DFT results

DFT-r2SCAN predicts that HfO2:(Mg,Mo) in the polar Pca2₁ phase, on 6.25% and 6.25% of cation sites respectively (stress-free, one quasi-random Hf28Mg2Mo2O64 cell, single domain, axis 1 the long one and 3 along the polarization as counted from fluorite) (remark: not checked against measurements) has a second-order elastic constant C44 of 87 GPa, a second-order elastic constant C55 of 76 GPa and a second-order elastic constant C66 of 116 GPa.

DFT-PBEsol gives polar orthorhombic (Pca21) ZrO2 with Sn on 6.25% of the cation sites ((111) film at -2% biaxial strain, one quasi-random Zr30Sn2O64 cell, single domain, axis 1 the long one and 3 along the polarization as counted from fluorite) (remark: not checked against measurements) a second-order elastic constant C44 of 85 GPa, a second-order elastic constant C55 of 91 GPa and a second-order elastic constant C66 of 128 GPa.

DFT (LDA) gives polar orthorhombic (Pca21) Hf0.5Zr0.5O2 with Sc on 9.38% of the cation sites and P on 9.38% of the cation sites (stress-free, one quasi-random Hf13Zr13Sc3P3O64 cell, single domain, axis 1 the long one and 3 along the polarization as counted from fluorite) (remark: not checked against measurements) a second-order elastic constant C44 of 71 GPa, a second-order elastic constant C55 of 56 GPa and a second-order elastic constant C66 of 85 GPa.

DFT (LDA) predicts that ZrO2:(La,Mo) in the polar Pca2₁ phase, on 12.5% and 6.25% of cation sites respectively (stress-free, one quasi-random Zr26La4Mo2O64 cell, single domain, axis 1 the long one and 3 along the polarization as counted from fluorite) (remark: not checked against measurements) has a second-order elastic constant C44 of 62 GPa, a second-order elastic constant C55 of 58 GPa and a second-order elastic constant C66 of 93 GPa.

DFT-PBEsol gives polar orthorhombic (Pca21) ZrO2 with Al on 6.25% of the cation sites and H on 3.12% of the anion sites (stress-free, one quasi-random Zr30Al2O62H2 cell, single domain, axis 1 the long one and 3 along the polarization as counted from fluorite) (remark: not checked against measurements) a second-order elastic constant C44 of 80 GPa, a second-order elastic constant C55 of 70 GPa and a second-order elastic constant C66 of 108 GPa.